Simulation summary

DFT-HSE06 gives BaLaNi2Ru2Ge4 (space group C222) a calculated electronic band gap of 0.00 eV.
PET-OMAD-S (machine-learned potential) predicts that BaSrIn4S4Se4 (space group C222) (at 4 GPa) has a lowest zone-center optical phonon frequency (negative if imaginary) of 30.32 1/cm.
DFT-PBEsol gives Na4H2O2BrCl (space group Pm) a static relative permittivity of 7.3.
DFT-HSE06 predicts that PtIr2Cu3 (space group P-6m2) (+0.75% biaxial strain in the (0001) plane) has a lowest zone-center optical phonon frequency (negative if imaginary) of 39.44 1/cm.